[DFT (LDA)] C30H15IN9 [P1], at 3 GPa: net spin moment = 0.00 Bohr magnetons per atom
[r2SCAN+D3(BJ)] trigonal Hf2SnS2Se4 [P3m1], at 3 GPa: CBM effective mass = 0.43 m0
[DFT-PBEsol] monoclinic KNaNpCl6 [Cm]: formation enthalpy = -1.73 eV per atom
[DFT-PBEsol] rhombohedral Ba4Pd4Li3CdZn4 [R3m]: D(E) averaged from about 0.4 eV below to about 0.4 eV above E_F = 0.542 states/eV per atom, Hill-averaged shear modulus G_H = 14.93 GPa, Hill Young's modulus E_H = 39.92 GPa, stiffness matrix element C11 = 78.98 GPa, stiffness matrix element C12 = 43.45 GPa, stiffness matrix element C13 = 23.09 GPa
[DFT-r2SCAN] rhombohedral ordered Sr2NBr0.5I0.5 [R-3m]: formation enthalpy = -1.48 eV per atom
[PET-OMat-S+D3(BJ) (machine-learned potential)] trippkeite copper(II) metaarsenite, +1.5% isotropic strain within the (110) plane: strain energy E_s = 2.013 meV/atom, mean biaxial stress (tension positive) = 1.393 GPa
[LDA+SOC] 2H-gallium arsenide: calculated E_g = 0.16 eV; vs observed: GaAs (sphalerite, F-43m): band gap = 1.43 eV (at Γ)
[DFT-r2SCAN] rhombohedral SbBPAs [R3m]: D(E) averaged from about 0.2 eV below to about 0.2 eV above E_F = 0.217 states/eV per atom, average band velocity magnitude at E_F = 13.49 10⁵ m/s
[DFT-PBEsol] trigonal MnTaNb [P3m1]: bulk elastic modulus = 216 GPa
[DFT-PBEsol] hexagonal Sr2PdLiAs2 [P-6m2]: volume = 23.0 Å^3/atom
[DFT-r2SCAN] tetragonal Ru2NiAl3 [P4/mmm], +0.8% [001] uniaxial strain: average Poisson strain = -0.238 %
[DFT-PBEsol] cubic TiIrCoRu [F-43m]: D(E) averaged from about 0.2 eV below to about 0.2 eV above E_F = 1.882 states/eV per atom, average band velocity magnitude at E_F = 1.754 10⁵ m/s, spin polarization near the Fermi level = -30.47 %, maximum local spin moment = 1.429 μB
[DFT (LDA)] SrAu2Ga2 [Fddd], on the lattice of SrRh2Ga2: calculated E_g = 0.00 eV
[r2SCAN+D3(BJ)] triclinic C8H8O2Te2 [P-1]: volume = 11.5 Å^3/atom
[WC] tetragonal K2MnCl4Br2 [I4/mmm], -1.2% [001] uniaxial strain: maximum local spin moment = 2.938 μB
[HSE06+D3(BJ)] ZrW2MoSe3S5 [Pm], +1% uniaxial strain along [100], other dimensions held: calculated E_g = 0.00 eV
[r2SCAN+D3(BJ)] rhombohedral Cu2MoCl6 [R-3], -0.75% isotropic strain within the (0001) plane: calculated E_g = 0.00 eV
[DFT (LDA)] HfCrIr6 [P4/mmm]: net spin moment = 0.04 Bohr magnetons per atom
[DFT-r2SCAN] Hg2Ge2As3P [C2]: formation enthalpy = 0.00 eV per atom
[r2SCAN+D3(BJ)] monoclinic Ti2SnSSe5 [Cm]: volume = 23.2 Å^3/atom
[PET-OMat-S (machine-learned potential)] rhombohedral Pd3C [R-3c]: formation enthalpy = 0.14 eV per atom
[DFT-r2SCAN] monoclinic W2MoCo2Ni7 [C2/m], -1.5% isotropic strain within the (010) plane: volume = 11.4 Å^3/atom
[TM] tetragonal ZrCo2SiGe [I4mm]: D(E) averaged from about 0.4 eV below to about 0.4 eV above E_F = 0.600 states/eV per atom
[DFT-r2SCAN] cubic perovskite TlNiF3 [Pm-3m] (remark: not the ground state): Voigt-Reuss-Hill Poisson ratio ν_VRH = 0.308, longitudinal acoustic velocity (polycrystalline average) = 4.317 km/s, speed of sound (shear waves, polycrystal) = 2.272 km/s, Debye temperature derived from elastic moduli = 316.3 K
[DFT-r2SCAN] Si4Ge3Sn [Pmm2], +4.5% biaxial strain in the (010) plane: distance from tin to the furthest atom in its first coordination sphere = 2.624 angstrom, strain component in the direction normal to (010) = -1.534 %
[MS0] In3Al3P4As2 [P3m1], +2% biaxial strain in the (0001) plane: CBM effective mass = 0.11 m0
[DFT-PBEsol] monoclinic Ba2BiTaO6: shortest bond length from O to its first coordination sphere = 1.996 angstrom, distance from oxygen to the furthest atom in its first coordination sphere = 1.996 angstrom
[DFT-PBEsol] NbMo2C2 [R-3m]: stiffness matrix element C33 = 491.4 GPa, stiffness matrix element C44 = 96.21 GPa, Voigt-Reuss-Hill Poisson ratio ν_VRH = 0.304, longitudinal acoustic velocity (polycrystalline average) = 7.381 km/s, speed of sound (shear waves, polycrystal) = 3.915 km/s, Debye temperature derived from elastic moduli = 572.8 K
[r2SCAN+D3(BJ)] triclinic C4H8N10O8 [P-1], -1.6% isotropic strain within the (010) plane (remark: doubtful): orientationally averaged effective hole mass (harmonic average) = 5.385 m0
[DFT-r2SCAN] tetragonal Sr2Ca2AsBiO [I4mm], +3% isotropic strain within the (110) plane (remark: doubtful): extinction coefficient κ (λ = 589 nm) = 0.300
[DFT-PBEsol] orthorhombic ScGa2YN4 [Pmm2]: volume = 13.6 Å^3/atom
[DFT-PBEsol] hexagonal Nb6FeBi2 [P-62m]: formation enthalpy = 0.08 eV per atom